DFT results

a-InGaZnO (In:Ga:Zn = 1:3:2), O atom (bonded to 3 In and 1 Zn; 3.64 Å from the defect) at interstitial H (charge -1; as a hydroxyl; nearest metals Ga at 2.5 Å, Zn at 2.5 Å, Zn at 2.6 Å, Ga at 2.7 Å and In at 2.9 Å) | LAK on r2SCAN geometries (remark: such values missed their lab check; a learned potential made the glass; metals trap two of the electrons, and in HSE06 such forms are almost never as stable as charge +1; includes a lasting rearrangement of the glass) | NQCC C_Q for ¹⁷O: -1.58 MHz
SiBrI3(ads) → SiI3(ads) + Br(ads) on hexagonal MoSi2(10-11) (Si termination) | harmonic transition-state theory on rev-vdW-DF2 (remark: this method missed its lab check on barriers) | log10(k1/s⁻¹), forward step, T = 200 °C: 5.6 | log10(k1/s⁻¹), forward step, T = 300 °C: 6.8 | log10(k1/s⁻¹), forward step, T = 400 °C: 7.7 | log10 of the reactive sticking probability at 300 °C: -4.8
Si(SiH3)3–Cl + HF reaction in water (Si–Cl cleavage, cluster model of Si following a halogen etch), explicit solvation by 2 further H2O, 1 mol dm⁻³ etchant, by an associative mechanism | LC-ωPBE-D3(BJ)/SMD//B3LYP-D4 (remark: this method missed its lab check) | Gibbs free energy of the reactant complex relative to the separated reactants at 25 °C: 32.9 kJ mol⁻¹ | first transition-state free energy with respect to infinitely separated reactants (silicon–fluorine bond formation and hydrogen transfer, 25 °C): 37.5 kJ mol⁻¹ | relative Gibbs energy of the intermediate adduct (25 °C, separated reactants taken as zero): 34.0 kJ mol⁻¹ | relative Gibbs energy of TS2 (Si-Cl cleavage and H transfer, 25 °C, separated reactants = 0): 69.6 kJ mol⁻¹ | Gibbs free energy of the product complex relative to the separated reactants at 25 °C: 17.7 kJ mol⁻¹
clean Ru(0001), band of the bend of CH bonded to two C and Ru (mixed with the bend of CH bonded to two C; the 2nd highest in wavenumber of 6 such; one mode per cell) at the reacting site before the step C5H5* + H* → CpH (earlier: CpH dissociates at a bond to H), 1.0 nm² supercell | r2SCAN+rVV10 (remark: such values missed their lab check in r2SCAN+rVV10) | harmonic frequency: 1239 1/cm | harmonic frequency with H replaced by D: 970 1/cm
substrate-free ZrO2 film 6 cation layers thick, cut parallel to the (101) plane of the tetragonal P42/nmc crystal, Al substituting Zr (1) and F substituting O (1) per 45 Å² surface cell, in the first cation layer, bare, hkl referred to 3.6 × 3.6 × 5.2 Å | LDA on r2SCAN+rVV10 geometries (remark: not checked against measurements) | solution energy per Al, taking up corundum and HF and giving off monoclinic ZrO2 and H2O: -0.692 eV per Al | E_vac offset change vs. undoped film (dopant-side face − far face): 0.10 eV
dried amorphous SiO2 substrate with exposed, strained silicon sites and 1.4 × 10¹⁴ free OH groups per cm², C atom (in C6H16HfN2; bonded to 3 H and N; C-N 1.44 Å) of reacted Hf(NEtMe)4 (split into C6H16HfN2 (on O and Si) and 2 × C3H8N (on Si)), at a coverage of 0.69/nm² | PBEsol ΔSCF on r2SCAN+rVV10 geometries (remark: not checked against measurements; one small patch, and a learned potential made the glass; the surface is metastable, as it has a lower form; other products may be lower) | C 1s CLS referenced to C bonded to 3 H and N in free Hf(NMeEt)4, average of 4 like atoms: 0.48 eV
Sb2Te3, recoiling Te atom, tetradymite structure, bonded to 6 Sb, 140-atom cell at 0 K, at r2SCAN+rVV10's lattice, kicked about 3° off [0001], 48° from pointing at a bonded neighbour, on a line that passes 2.4 Å from the Sb atom 2.1 Å ahead | r2SCAN molecular dynamics (remark: not checked against measurements; from the kinematics of one head-on collision with a free atom) | lowest H ion impact energy that can deliver the threshold recoil for any residual damage: 334 eV | lowest He ion impact energy that can deliver the threshold recoil for any residual damage: 88.2 eV | lowest B ion impact energy that can deliver the threshold recoil for any residual damage: 36.1 eV | lowest F ion impact energy that can deliver the threshold recoil for any residual damage: 23.0 eV | lowest Ar ion impact energy that can deliver the threshold recoil for any residual damage: 14.3 eV | lowest As ion impact energy that can deliver the threshold recoil for any residual damage: 11.2 eV
a-InGaZnO (In:Ga:Zn = 5:1:6), O atom (bonded to 2 In and 2 Zn; 3.17 Å from the defect) at an O vacancy holding one H (charge +1; as H on metal; the missing O was bonded to 2 In and 2 Zn; nearest metals Zn at 1.7 Å, In at 2.0 Å, In at 2.6 Å, Zn at 2.8 Å and Zn at 3.0 Å) | HSE06 on r2SCAN geometries (remark: such values missed their lab check; a learned potential made the glass) | NQCC C_Q for ¹⁷O: -2.09 MHz
polar o-phase (Pca21) Hf0.5Zr0.5O2 (111) film with 5 layers of metal ions and vacuum on both sides, c as the polar axis, Hf layers alternating with Zr layers, each surface carrying 4 adsorbed HF per 45 Å² | one-shot HSE06 on r2SCAN+rVV10 orbitals and geometries (remark: not checked against measurements; some molecules are loosely bound and turn easily; sensitive to the arrangement of H; the k-mesh can miss a band edge) | Eea relative to the bulk conduction-band edge (positively polarised face): 1.37 eV
amorphous Ta2O5 surface at a coverage of 4.7 OH per nm², C atom (in C3H7AlO; bonded to 3 H and C; 1.6 Å above the adsorbate-free surface's top heavy atom) of the adsorbed product of the step O-H* + O-AlMe(OiPr)* → (O)2Al(OiPr)* + CH4 (earlier: AlMe2(OiPr) monomer binds at O-H and loses Me as CH4), at a coverage of 0.79/nm² | r2SCAN on r2SCAN+rVV10 geometries (remark: one small patch, and a learned potential made the glass; the surface is metastable, as it has a lower form; the product may have lower forms) | initial-state Bader charge of C (no core hole): 0.01 e | final-state partial charge on C from Bader analysis, including the charge of the core hole: -1.13 e | Bader electrons gained by the adsorbate upon core-hole creation (overestimates the charge transfer): 0.07
reaction Ru(Me-amd)(CO)2* → Ru(Me-amd)(CO)* + CO* on Al/Ru-terminated RuAl(110), Me-amd: N,N'-dimethylacetamidinate | harmonic transition-state theory on optB88-vdW//rev-vdW-DF2 (remark: the same calculation in rev-vdW-DF2 missed its lab check on barriers; an earlier saddle may be higher) | log10(k1/s⁻¹), forward step, T = 200 °C: 8.3 | log10(k1/s⁻¹), forward step, T = 300 °C: 8.9 | log10(k1/s⁻¹), forward step, T = 400 °C: 9.4 | log10 of the reverse rate constant in s⁻¹ at 300 °C, per site at unit coverages: 8.0
bixbyite indium oxide, phosphorus substituting for oxygen (P_O), charge state +3, off-site P (interstitial–vacancy-like), free-carrier scattering neglected, defect concentration 1×10²⁰ cm⁻³, 300 K, RTA | r2SCAN + T-matrix and Boltzmann transport (remark: this method missed its lab check on dopants that give free carriers; the defect's scattering is probably a little low) | cut-off frequency below which phonon modes account for 50% of the lattice heat conduction: 1.2 THz | phonon MFP Λ at κ_cum/κL = 50%: 140 nm